Calculated properties

PBEsol run on O7 Sc1 Si2 Y1 (C2) finished: total (electronic + ionic) dielectric constant = 10.2